DFT (r2SCAN) predicts that Al3 N1 Zr5 (P63/mcm, no. 193) (wavelength: 920, thickness: 10) has a mean absorption cross section per unit volume of a small sphere in water at wavelengths from 400 to 700 nm of 16.4 μm² per μm³, a mean absorption cross section per unit volume of a small sphere in water at wavelengths from 700 to 1350 nm of 4.7 μm² per μm³ and a mean imaginary relative permittivity ε″ due to interband transitions in the 800–2500 nm range of 33.2. r²SCAN+rVV10 predicts that In1 Pt2 Sb1 (P-6m2, no. 187) has an average volume per atom of 20.1 A^3/atom. Boltzmann equation in the hybrid HSE06 predicts that Mg1 N2 Zr1 (R-3m, no. 166) has a fractional contribution of the wave-like channel to κ_ph at T = 300 K (BTE, HSE06 force constants) of 1.68 %, a κ_ph anisotropy ratio (max/min, 300 K, HSE06-BTE) of 1.77, a κ_L along the lowest-κ direction at 300 K (HSE06, BTE) of 10.94 W/mK, an avg. phonon linewidth/frequency (300 K, BTE, HSE06) of 1.88 % and a Tr(κ_ph)/3 at 300 K at the HSE06 level of 16.6 W/mK. Meep, on r²SCAN predicts that Co1 Ge4 Mn1 (I4/m, no. 87) has an image contrast of the mask's dense lines of 91.2 % and a mask ΔBF between two pitches of 12.6 nm. In experiments on Nd2S3 (Pnma), the thermal conductivity is 2.26 W/(m K) (α, 300 K, approximate). Boltzmann equation in the hybrid HSE06 predicts that Nd2S3 (Pnma) has a fractional contribution of the wave-like channel to κ_ph at T = 300 K (BTE, HSE06 force constants) of 8.04 %, a lattice thermal conductivity anisotropy κ_max/κ_min at 300 K (HSE06) of 2.09, a HSE06 lattice thermal conductivity along the least conductive direction at 300 K of 1.78 W/mK, a HSE06 average phonon linewidth-to-frequency ratio at 300 K of 2.1 % and a HSE06-BTE ⟨κ_l⟩ at 300 K of 2.61 W/mK. r²SCAN+U predicts that Ag2CuGaO4 (P2/m) has a net magnetic moment μ of 0.00 μ_B/atom. DFT (r2SCAN) gives LaInS3 (Pnma) a shear elastic modulus of 39 GPa and an E of 101 GPa. r²SCAN+rVV10 gives Cd2SiS4 (I-4) a mass density of 3.99 g/cm³, an energy relative to competing phases of 19 meV atom⁻¹ and a cohesive energy of the solid of 3.60 eV atom⁻¹.